{"formula": "Ru4Al3In9", "sg": "P1", "case": "+1.2% biaxial strain in the (001) plane", "xc": "PBEsol", "energy relative to the unstrained cell [meV/atom]": 2.983, "mean in-plane stress, positive in tension [GPa]": 1.898}
{"formula": "monoclinic VW₂N₃ (vanadium tungsten nitride)", "sg": "#8", "xc": "PET-MAD-S 1.6 (machine-learned potential)", "lowest optical phonon at the zone centre (negative if imaginary) [cm⁻¹]": 141.0}
{"formula": "orthorhombic EuMg₂Au intermetallic", "sg": "#63", "xc": "MACE-MPA-0 (machine-learned potential)", "lowest optical phonon at the zone centre (negative if imaginary) [cm⁻¹]": 46.12}
{"formula": "orthorhombic PbTi₂SnO₆ (lead titanium tin oxide)", "sg": "#38", "case": "+3.6% biaxial strain in (001), no Poisson relaxation", "xc": "r2SCAN", "lowest optical phonon at the zone centre (negative if imaginary) [cm⁻¹]": 51.14, "mean electronic relative permittivity": 5.567, "long-wavelength refractive index (mean over directions)": 2.360}